Calculated properties

[PET-OMat-S (machine-learned potential)] FeIn6Os in Pmn21, #31: bulk modulus B_0 = 76 GPa
[PBEsol+SOC] AlMnSi in Pnma, #62 (remark: doubtful): directionally averaged hole effective mass (harmonic mean) = 1.194 m_0
[TASK] O3SnZr in R-3, #148, two-dimensional (2D) nanosheet, 1L: ionization potential (IP) = 5.94 eV
[SOGGA] AuCu7 in Fm-3m, #225, neutral Au-on-Cu antisite (next to 12 Cu), Cu-rich limit, 32-atom supercell: defect formation enthalpy ΔH_f = -0.38 eV
[r2SCAN+D3(BJ)] HfO4V in C2/m, #12, Sc on the vanadium site, 1 out of 6: theoretical HOMO-LUMO gap = 0.453 eV
[r2SCAN-L] Al4ScTa2 in I4/mmm, #139: DOS near E_F (about ±0.4 eV) = 0.460 states/eV per atom
[r2SCAN+rVV10] Ge3MoSi3W2 in Cm, #8, neutral Ge vacancy defect (next to 2 Ge, 2 Mo, 3 Si and 3 W), 27-atom supercell: DOS near E_F (about ±0.4 eV) = 0.329 states/eV per atom
[PBEsol+DMFT] Ga3O6Ti in R3, #146: maximum long-time d-shell magnetic moment in the paramagnetic phase = 0.962 μB, largest instantaneous d-shell moment m_inst = 1.312 μB
[PBEsol] AuRh3Y4 in P4/mmm, #123, neutral Y vacancy defect (8-fold site), 32-atom supercell: DOS near E_F (about ±0.4 eV) = 0.544 states/eV per atom
[LDA] AgSc4Zn in P4/mmm, #123: DOS near E_F (about ±0.4 eV) = 1.401 states/eV per atom
[LDA] Fe in Fm-3m, #225, (001)-oriented surface, film thickness 3.4 Å: DOS near E_F (about ±0.2 eV) = 1.058 states/eV per atom, spin polarization P close to the Fermi level = -46.32 %
[HSE06] BaCu2GaS4 in I-42m, (100) surface, 12.7 Å film (remark: doubtful: it includes the strain energy of another functional's geometry): γ_surf = 0.27 J m⁻²